DFT results

Q: What does PBEsol give for a (101)-oriented surface of YMn2Ga4 intermetallic (I4/mmm, #139) (d_slab = 8.0 Å)?
A: The density of states within about 0.2 eV of the Fermi energy is 0.735 states/eV per atom, the spin polarisation near the Fermi level is -34.49 % and the maximum local spin moment is 3.165 μB.

Q: What does r²SCAN give for substitutional hafnium on the niobium site (Hf(Nb)) in NbRhCuIn intermetallic (F-43m, #216) (on 1 of 8 sublattice sites)?
A: The cell parameter a is 6.333 Å, the average nearest-neighbor distance at the 8-coordinate dopant site is 2.783 Å and the per-atom volume change ΔV/V_0 is 0.589 %.

Q: What does PBEsol give for the (10-11) copper germanide surface (P6_3/mmc, #194) (d_slab = 12.2 Å)?
A: The density of states within about 0.2 eV of the Fermi energy is 0.311 states/eV per atom.

Q: What does r²SCAN give for a (10-10)-oriented surface of YSc2Al6 intermetallic (P6/mmm, #191) (d_slab = 6.7 Å)?
A: The avg. NN distance r_NN is 2.764 Å, the slab thickness between the outermost nuclei is 4.767 Å and the minimum nearest-neighbour distance is 2.568 Å.

Task: estimate the BEEF-vdW result for Ni substituting for Pd (site 3 of 3) in Sr2Pd4Sn3As (P-4m2) (1 in 16).
Answer: density of states within about 0.4 eV of the Fermi energy 0.499 states/eV per atom

Task: estimate the LDA result for the (010) Zr2N2O surface (C2/m, #12) (d_slab = 8.5 Å) (remark: doubtful: it includes the strain energy of another functional's geometry).
Answer: specific surface energy 1.48 J/m²

Q: What does r²SCAN give for Zr4MoGa3 intermetallic (I4/mcm, #140)?
A: The single-crystal elastic constant C33 is 210.7 GPa, the single-crystal elastic constant C44 is 30.77 GPa, the VRH Poisson's ratio is 0.327, the longitudinal wave velocity of the polycrystalline aggregate is 5.179 km/s, the polycrystalline transverse sound velocity is 2.623 km/s and the θ_D^el is 329.6 K.

Q: What does HSE06 give for SnSi6C (Cm, #8)?
A: The theoretical energy gap is 0.00 eV.

Q: What does r²SCAN give for a (100)-oriented surface of ScGaAl intermetallic (Pnma, #62) (d_slab = 9.9 Å)?
A: The specific surface energy is 1.64 J/m².

Q: What does r2SCAN+D3(BJ) give for a neutral tellurium vacancy (V(Te)) (2-fold site) in TaPtTe5 (tantalum platinum telluride) (P2_1/m, #11) (28-atom host supercell, chemical potentials taken from the elemental phases)?
A: The defect formation energy is 1.92 eV.

Q: What does MACE-MPA-0+D3(BJ) (machine-learned potential) give for the (010) Cd3SeTe2 surface (Cc, #9) (d_slab = 6.7 Å)?
A: The specific surface energy is 0.39 J/m².

Q: What does HISS give for a neutral interstitial boron atom (B(i)) in MgAgSn intermetallic (I4/mmm, #139) (supercell size: 30 atoms)?
A: The density of states within about 0.4 eV of the Fermi energy is 0.303 states/eV per atom.